Within DFT (PBEsol), the (100) surface plane of ScIrGa in Pnma, No. 62 (9.5 Å film) is found to have a theoretical bandgap of 0.0 eV.
In_Sn (4-fold site) in Ba₂Ag₄Sn₃Bi in P-4m2, No. 115 (1 in 12) was studied in mBEEF, where its average DOS within approximately ±0.4 eV of the Fermi level equals 0.434 states/eV per atom.
Within Stillinger-Weber (force field), Zn₃Cd₃S₄Se₂ in P1, No. 1 is found to have a G_Hill of 35.84 GPa, an E_Hill of 91.88 GPa, a highest Γ-point phonon frequency of the simulation cell of 429.8 1/cm, a VRH Poisson's ratio of 0.282, a polycrystalline P-wave velocity of 4.911 km/s and a speed of sound (shear waves, polycrystal) of 2.707 km/s.
Within r2SCAN meta-GGA, S_As (site 2 of 2) in In₄As₃Sb in P-4m2, No. 115 (1 in 12) (remark: doubtful) is found to have an energy of substitution of -0.3 eV.
Within HSE06 hybrid DFT, Ru_Fe in full-Heusler Co₂FeAl (1 in 8) is found to have an average DOS within approximately ±0.4 eV of the Fermi level of 0.390 states/eV per atom, a spin polarisation of the electronic states near the Fermi level of -33.38 %, a total spin magnetic moment of the cell of 40.14 μ_B and a highest spin moment of any atom of 3.177 μ_B.
Sb_Ge in Mn₃Ge in P6₃/mmc, No. 194 (1 in 6) was studied in r2SCAN meta-GGA (remark: doubtful: the cell isn't fully relaxed), where its average DOS within approximately ±0.4 eV of the Fermi level equals 0.685 states/eV per atom, its spin polarisation of the electronic states near the Fermi level equals -24.68 %, its total spin magnetic moment of the cell equals 60.56 μ_B and its highest spin moment of any atom equals 3.489 μ_B.
The (100) surface plane of Co₂Ni₈Zn in C2/m, No. 12 (18.2 Å film) was studied in r2SCAN meta-GGA, where its net magnetization equals 0.8 μ_B/atom.
Within HSE06 hybrid DFT, the (010) surface of ZrTiNbN3 in C2/c (4.7 Å film) is found to have an average DOS within approximately ±0.2 eV of the Fermi level of 0.452 states/eV per atom.
The (001) surface of Rh3Ni2CuAl6 in C2/m (18.7 Å film) was studied in r2SCAN+rVV10, where its average DOS within approximately ±0.2 eV of the Fermi level equals 0.415 states/eV per atom.
Within r2SCAN+D3(BJ), CaY₂ZrP₄ in P2/m, No. 10 is found to have an average DOS within approximately ±0.4 eV of the Fermi level of 0.136 states/eV per atom.
Within DFT (PBEsol), the (11-20) surface plane of Ta₂Nb₂CN₃ in P-3m1, No. 164 (7.7 Å film) is found to have an average DOS within approximately ±0.2 eV of the Fermi level of 0.531 states/eV per atom.
The (010) surface of Sr2CaGa2Ge2 in Immm (6.9 Å film) was studied in optB88-vdW (remark: doubtful: it includes the strain energy of another functional's geometry), where its surface energy per unit area equals 1.0 J m⁻².
The (100) surface of Hf5TiN5 in C2/m (9.4 Å film) was studied in HSEsol, where its theoretical bandgap equals 0.0 eV.
Within DFT (PBEsol), Gd_Ti in Cu3Au-type TiPt₃ (1 in 8) is found to have an average DOS within approximately ±0.4 eV of the Fermi level of 0.532 states/eV per atom, a spin polarisation of the electronic states near the Fermi level of 0.14 %, a total spin magnetic moment of the cell of 7.011 μ_B and a highest spin moment of any atom of 6.906 μ_B.
Within HSE03, the (110) surface plane of CrPd₈ in I4/mmm, No. 139 (11.6 Å film) (remark: not the ground state; doubtful: it includes the strain energy of another functional's geometry) is found to have a surface energy per unit area of 1.4 J m⁻².
Within PET-OMAD-S (machine-learned potential), HfZr₃Pd₄Ge₄ in Cm, No. 8 is found to have an E_form of -0.9 eV/atom.
Within r2SCAN+D3(BJ), Nb₅Se₂ in I4/mmm, No. 139 is found to have a density of 7.946 g/cm3, an average nearest-neighbor distance ⟨d_NN⟩ of 2.732 angstrom and a mean interatomic distance between selenium and its 6 nearest neighbouring atoms of 2.794 angstrom.
MoRh in P4/mmm, No. 123 was studied in DFT-LDA (remark: doubtful: it includes the strain energy of another functional's geometry), where its E_form equals -0.2 eV/atom.
Within HISS, Zr₃Ta₂Ge₃ in P6₃/mcm, No. 193 is found to have an average DOS within approximately ±0.4 eV of the Fermi level of 0.409 states/eV per atom.
A neutral As-on-In antisite (site 3 of 7) in In7PAs4Sb2 in R3m (42-atom cell) was studied in r2SCAN meta-GGA, where its total spin magnetic moment of the cell equals 0.000 μ_B and its highest spin moment of any atom equals 0.000 μ_B.
Within v2-sregTM, Ba2As in I4/mmm is found to have an average DOS within approximately ±0.2 eV of the Fermi level of 0.607 states/eV per atom.
Within r2SCAN+SOC, the (11-20) surface of NbTi2SiC4 in P3m1 (8.1 Å film) is found to have a theoretical bandgap of 0.0 eV.
The (10-10) surface plane of Pt₂AuSn₆ in P-31m, No. 162 (11.5 Å film) was studied in DFT (PBEsol), where its vacuum work function equals 4.4 eV.
A neutral As-on-Ga antisite (site 1 of 2) in In4Ga2PAs5 in Pm (24-atom cell, from the pure elements) was studied in r2SCAN+D3(BJ), where its defect formation enthalpy ΔH_f equals 2.2 eV.
The (11-20) surface plane of BaMg₂Ag₄Zn in R-3m, No. 166 (11.5 Å film) was studied in optB88-vdW, where its vacuum work function equals 3.0 eV.
The (11-20) surface plane of In₄AlN₂As₃ in R3m, No. 160 (3.9 Å film) was studied in r2SCAN meta-GGA, where its surface energy per unit area equals 0.4 J m⁻².
Within AM05, Bi_Pb (site 1 of 3) in Pb₅SnTe₆ in P-3m1, No. 164 (1 in 15) (remark: doubtful: it includes the strain energy of another functional's geometry) is found to have an energy of substitution of 0.8 eV.
The (001) surface of Ti5NbRu6 in Immm (6.5 Å film) was studied in HSE06 hybrid DFT (remark: doubtful: it includes the strain energy of another functional's geometry), where its surface energy per unit area equals 2.9 J m⁻².
The (100) surface plane of TaMnPt₂ in I4/mmm, No. 139 (5.8 Å film) was studied in DFT-LDA, where its vacuum work function equals 5.0 eV.
The (110) surface of La4YIn5 in P4/mmm (8.1 Å film) was studied in PET-OMat-S (machine-learned potential) (remark: doubtful: the cell's symmetry or starting geometry may have kept it from a lower structure), where its surface energy per unit area equals 0.7 J m⁻².
Lu_Mn in AlB2-type manganese diboride in P6/mmm, No. 191 (1 in 8) was studied in r2SCAN meta-GGA, where its unit-cell parameter a equals 3.032 angstrom, its c-axis lattice parameter equals 3.169 angstrom, its ⟨d⟩ from the doped site to its 12 NNs equals 2.426 angstrom and its volumetric strain based on volume per atom equals 6.683 %.
The (11-20) surface of TlTaF6 in R-3m (11.6 Å film) was studied in HSE06 hybrid DFT, where its ionisation energy equals 9.5 eV.